crystal; symmetry; system; method; remark; result
gaseous ZrCp(NH2)3; -; name: triamido(cyclopentadienyl)zirconium; B2GP-PLYP-D3(BJ)//ωB97X-D3(BJ); "not checked against measurements; more diffuse functions might bind the anion more; the ion is at best metastable"; "adiabatic electron affinity (AEA) -0.47 eV; VDE of the anion -0.02 eV"
gaseous W(PF3); -; name: (trifluorophosphine)tungsten; r2SCAN-D4//ωB97X-D3(BJ); "the singlet is spin-contaminated, so the true gap may differ much; a ground state's spin is unsure"; relative electronic energy of the singlet (quintet = 0) 0.45 eV
Ni3Al; Pm-3m; hydrogen hopping between interstitial positions, tunneling neglected; r2SCAN + harmonic transition-state theory; "not checked against measurements; run without spin, though r2SCAN would give the crystal moments"; "diffusion isotope effect D_D/D_H (T = 100 °C) 1.29; diffusion isotope effect D_D/D_H (T = 400 °C) 0.93; diffusion isotope effect D_D/D_H (T = 800 °C) 0.80"
rhombohedral BaTiO3; R3m; Hf_Ti; HSE06 hybrid DFT; this charge state isn't settled; "d_min(Hf–O), q = +1 2.03 Å; displacement of Hf from the lattice site in charge state +1 0.13 Å; d_min(Hf–O), q = 0 2.04 Å; displacement of Hf from the lattice site in charge state 0 0.12 Å"
HF-assisted Si(NH2)2F-NHSiH3 + H2O reaction (aqueous Si–N cleavage, silicon nitride cluster model); -; associative pathway, 3 additional explicit waters, etchant concentration 1 mol/L; PBE0-D3(BJ)/SMD//B3LYP-D4; "this method missed its lab check; the change with temperature is unreliable; ωB97M-V's Si-N barriers are far below those from measured etch rates"; log10(k_Eyring/s⁻¹) per bond at 80 °C with 1 mol/L etchant 6.5
clean W(110); -; "reaction HfCl4 → HfCl3* + Cl* at a full inhibitor layer of iodoethane (bound by EtI → C2H4* + I* + ½ H2; 2.7 per nm²), less one molecule per cell,, supercell area 1.48 nm², p_gas = 10 Pa"; transition-state theory on rev-vdW-DF2//r2SCAN+rVV10; "not checked against measurements; a lower path may exist; from a constrained structure, not a true saddle; the inhibitors move aside, over an unknown barrier; the reference layer relaxed to a lower form; the top may be a constrained point on the way into the layer; with estimated vibrations"; log10 k_fwd (k_fwd in s⁻¹, adsorbed reactant) at 250 °C 1.7
dimer-reconstructed Si(100)-(2×1) surface with each dimer atom capped by one F; -; etch step (*Si)2(*SiF)Si• + CCl4(g) → (*Si)2(*SiF)SiCl + CCl3(g) (the dangling bond taking Cl from CCl4), 1.18 nm² surface cell; r2SCAN+rVV10; -; d(Si–Cl) of the new bond in the product 2.06 Å
reaction Ni(tmeda)Cl* + AlH(CH3)2Cl* → NiH(tmeda)Cl* + Al(CH3)2Cl* on Al/Ni-terminated NiAl(110); -; tmeda: tetramethylethylenediamine; rev-vdW-DF2; this method puts whole depositions too far uphill; ΔE_rxn (species adsorbed separately) -0.83 eV
substitutional As atom in the top layer of Mo(100); -; -; RPBE on rescaled rev-vdW-DF2 geometries; "the same calculation in rev-vdW-DF2 missed its lab check on pure metals; run without spin, though it may be magnetic; metastable, as the impurity lies lower away from the site"; "E_form(As_Mo) with respect to AsH3(g) − 3/2 H2(g) and solid Mo -2.29 eV; impurity segregation energy, E(this site) − E(same site type 4.6 Å deep) -2.75 eV"
Pca2_1 Hf0.5Zr0.5O2 (111) slab in vacuum (4 cation layers); -; spontaneous polarization along c, Hf/Zr/Hf/Zr plane sequence, bare slab; PBEsol on r2SCAN+rVV10 geometries; not checked against measurements; "polymorph energy of the bulk from which the slab was cut, measured from the monoclinic (P21/c) bulk 55.2 meV per cation; vacuum level (VL) offset of the +P face with respect to the −P face -1.38 eV"
gaseous [W(NMe2)5]2; -; -; PBE0-D3(BJ); a ground state's spin is unsure; "dipole moment 0.01 D; HOMO level -4.02 eV; calculated E_LUMO − E_HOMO 2.98 eV; zero-point vibrational energy 2163.0 kJ/mol; standard molar entropy S°_m(298 K) 1126 J/(mol K); harmonic IR peak position of the most intense band 2977 cm-1"
interstitial H in amorphous In-Ga-Zn oxide (In:Ga:Zn = 1:1:4); -; 156-atom sample no. 5; HISS; "a learned potential made the glass; not checked against measurements"; "E_CBM − ε(+1/-1) for the lowest-energy site at each q (hydride only at q = -1) -0.48 eV; (+1/-1) charge transition level below the conduction band minimum, between the most stable site of each charge state -0.30 eV"
low-density a-InGaZnO4 (ρ = 5.53 g/cm³); -; Zn atom (bonded to 4 O at 1.94 to 2.16 Å), quenched, defect-free, sample ID 4; r2SCAN meta-GGA; "such values missed their lab check; a learned potential made the glass"; "⁶⁷Zn quadrupole coupling C_Q (eQV_zz/h) -22.0 MHz; asymmetry parameter η of the electric field gradient tensor 0.77"
Pt4 cluster on Cu(100); -; best structure from the search, no reaction with the substrate; DFT (PBEsol); "the same calculation in r2SCAN+rVV10 missed its lab check; a larger cell may hold a lower, longer shape"; "energy gain per atom on clustering of isolated adatoms (positive if clustering is favourable) 0.32 eV; detachment energy of one atom to an isolated adatom 0.22 eV; formation energy per atom with respect to bulk metal 0.50 eV; splitting energy into 2-atom + 2-atom adsorbed clusters 0.69 eV"
amorphous Si3N4 with 4.3 NH2 and 4.3 NH per nm²; -; "reaction N-H* + Hf(MeCp)2Me(OMe) → N-Hf(MeCp)2Me* + MeOH (Hf(MeCp)2Me(OMe) = methoxo(methyl)bis(methylcyclopentadienyl)hafnium) at a full inhibitor layer of acetic acid (bound by AcOH + NH2* → C2H3O2* + NH3; 4.3 per nm²), 1.16 nm² cell"; r2SCAN+rVV10; "a spectator ligand has slipped on or left its metal; one patch of a glass that a learned potential made; the slab has a lower form"; "transition-state H–O distance (reacting atoms) 1.12 Å; transition-state Hf–N distance (reacting atoms) 2.55 Å; transition-state N–H distance (reacting atoms) 1.47 Å; transition-state Hf–O distance (reacting atoms) 2.10 Å"
α-Ga2O3; R-3c; vacancy on Ga's site, charge -3, no free-carrier scattering, 1e20 defects/cm³, averaged over directions; PBEsol (partly with r2SCAN force constants) + T-matrix and Boltzmann transport; "the same calculation in r2SCAN missed its lab check on dopants that give free carriers; the defect's scattering is probably a little low; the change in the bonds probably reaches beyond the atoms calculated; a lower structure may have been missed; this charge state may not be the stable one"; "κ_lat(200 K) 18.9 W m-1 K-1; κ_lat(400 K) 9.37 W m-1 K-1; κ_lat(600 K) 6.43 W m-1 K-1"
Al3Sc; Pm-3m; isolated 0.71 nm thick (111) slab, 3-atomic-layer slab, ordered H adsorption on the top side at a coverage of 3.5 × 10¹⁴ atoms/cm²; RPBE on rescaled r2SCAN geometries; not checked against measurements; hydrogen adsorption energy ΔE_ads per adatom (referenced to ½ H2, negative if favorable, without zero-point correction) -0.27 eV
hydroxyl-covered α-Al2O3(0001) surface bearing 15.3 bridging OH groups nm⁻²; -; "reaction O-SiMe3* + H2O → O-H* + SiMe3(OH) (inhibitor's displacement; following O-H* + SiMe3(NMe2) → O-SiMe3* + HNMe2; the grafted Si is bonded to one O of the surface), 1.37 nm² surface cell"; rev-vdW-DF2//r2SCAN+rVV10; not checked against measurements; "adsorption energy before reaction, E(adsorbed) − E(separated) -0.61 eV; energy change from the separated reactants to the separated products, at the energetically preferred site found 0.02 eV"
vitreous Al2SiO5; -; reaction Al-O + H2O → Al-OH + H-O of one molecule with one Al-O bond, single representative site, r(Al–O) = 1.81 Å, 4 O on the target Al, 3 Al on the leaving O, angles to the bond 110°/115°, before the molecule is introduced; r2SCAN+rVV10; a learned potential made the glass; "attacked-Al Bader charge 2.49 e; QTAIM charge of the leaving O atom -1.66 e"
hydroxylated monoclinic HfO2 (-111) facet with 2.3 terminal OH and 2.3 μ-OH groups per nm²; -; "O atom (in CH3O3S; bonded to S) of reacted MeSO3H (split into CH3O3S (on Hf) and H (on O)), surface concentration Γ = 0.76 nm⁻²"; PBEsol ΔSCF on r2SCAN+rVV10 geometries; "its lab check passed, but had no case like this; other products may be lower"; "O 1s core-level binding energy (CLBE, from the surface's pre-adsorption vacuum level, aligned to one measured peak) 536.84 eV; binding energy offset of the oxygen 1s photoemission peak from the substrate's own peak 1.50 eV"
aqueous conversion of [Pb(NH3)(H2O)5]²⁺ (distorted pentagonal pyramidal, singlet) to [Pb(NH3)(H2O)3]²⁺ (seesaw, singlet); -; balancing H2O in the liquid state; PBE0-D3(BJ)/SMD//B3LYP-D4 with no outer waters; not checked against measurements; standard Gibbs energy change (ΔG°, 25 °C) -9.8 kJ/mol
reaction Ru(EtCp)(dmpd)* → Ru(dmpd)* + (EtCp)* on Ru(0001) precovered with 10.1 H per nm²; -; 1.59 nm² cell, dmpd: 2,4-dimethylpentadienyl; rev-vdW-DF2; "this method missed its lab check on clean surfaces' barriers; the layer rearranges into a higher form than its reference, and a lower one may exist; the search may have missed a lower arrangement of the layer; DFT didn't follow the whole path; the saddle is mainly another motion than the bond's breaking; the clean surface's value is doubtful"; change in transition-state energy from the clean surface, with both energies relative to the gas 0.81 eV
low quartz (SiO2); -; H_i-v_Si associate, charge -3, atom: O with 1 Si at 1.54 Å, 1.7 Å from the defect; PBEsol ΔSCF on r2SCAN geometries; "such values missed their lab check; an unsure alignment"; O 1s core-level shift relative to the perfect crystal -5.75 eV
Si3N4 on the polar faces of GaN; -; "Si atom (bonded to 3 N at 1.65 to 1.72 Å and 1 Si at 2.26 Å; 2.1 Å from the defect's centre; 5.0 Å into the amorphous Si3N4 from the interface at the N face (000-1) of GaN) at an N vacancy (charge +1; 5.1 Å into the amorphous Si3N4 from the interface at the Ga face (0001) of GaN) in a stack"; HSE06 ΔSCF; "atoms' shifts narrowly missed their lab check; one small model of the interface; includes a wider rearrangement of the stack; atoms move off their sites; the frozen core made Si's shifts 12% too large in test molecules"; ΔE_B(Si 2p) referenced to the average line position inside the a-Si3N4 layer without the defect -0.20 eV
amorphous In-Zn oxide (In:Zn = 1:3); -; "Zn atom (neighbours O at 2.01, 2.13, 2.15, 2.26 and 2.34 Å; H at 1.71 Å; nearest metal Zn at 2.82 Å; 1.71 Å from the defect) at interstitial H (charge -1; as H on metal; nearest metals Zn at 1.7 Å, Zn at 1.7 Å, In at 2.6 Å, Zn at 2.8 Å and Zn at 3.0 Å)"; r2SCAN ΔSCF; "not checked against measurements; a learned potential made the glass; usually not the lowest form at this charge; includes a lasting rearrangement of the glass; without the cell's charged background, about 0.2 eV higher per unit of positive charge"; Zn 2p XPS binding energy shift vs. the mean over Zn atoms in the defect-free film -0.20 eV
Cl-covered Si(001)-2×1; -; "reaction SiH4(g) + Cl* → H* + SiH3Cl(g) (exchange with a surface group; the two bonds swap partners) at a surface Ge atom next to Ge, 2.36 nm² cell"; ωB97M-V//r2SCAN+rVV10; "not checked against measurements; includes a rearrangement after desorption; other bonds change too"; E_des (product) 0.04 eV
an extra Ir atom in amorphous Ni50Ta50; -; relaxed from the largest voids, mean over sites; r2SCAN meta-GGA; a learned potential made the glass; "Bader charge of Ir at its equilibrium site -1.50 e; Bader volume of Ir at its equilibrium site 20.0 Å³; local magnetic moment of Ir in the relaxed position 0.0 Bohr magnetons; shortest Ir–X distance (X = any atom), relaxed geometry 2.51 Å"
splitting of chemisorbed SiBr2I into adsorbed SiBr2 and an iodine adatom on Si-terminated NbSi2(10-12); -; -; r2SCAN+rVV10//rev-vdW-DF2; not checked against measurements; ΔE_rxn (species adsorbed separately) -0.55 eV
aqueous-phase Si–C scission by HF in the Si(OH)3-CH2SiH3 cluster model of SiC or SiCO; -; no further explicit waters, etchant at 1 mol/L, associative path; LC-ωPBE-D3(BJ)/SMD//B3LYP-D4; "this method missed its lab check; the change with temperature is unreliable"; log10(k_Eyring/s⁻¹) per bond at 80 °C with 1 mol/L etchant -11.5
bare RuAl (110) substrate; -; "C atom (bonded to 3 H and Al; one of 2 alike) of intact adsorbed AlHMe2, surface concentration Γ = 1.00 nm⁻²"; RPBE ΔSCF on r2SCAN+rVV10 geometries; "not checked against measurements; partly dissociated, with a bond stretched by over 18%; at best metastable, as a reacted form is lower"; core-level C 1s binding-energy shift (relative to C bonded to 3 H and Al in gaseous AlHMe2, after adding the adsorbate-free surface's work function) -2.40 eV
the gas-phase dissociative ionization e⁻ + EtCp → C5H4 (SMILES [C]1C=CC=C1) + C2H5⁺ + 2 e⁻; -; parent molecule: ethylcyclopentadienyl radical; CCSD(T)//ωB97X-D3(BJ); not checked against measurements; thermodynamic energy threshold E_thr at 0 K 12.51 eV
added Ru atom in a-Si:H (H content 10 at.%); -; charge -1 e, most stable site in each amorphous cell, cell-averaged; r2SCAN meta-GGA; "a learned potential made the glass; an electronic state is unsure"; M_tot 1 Bohr magnetons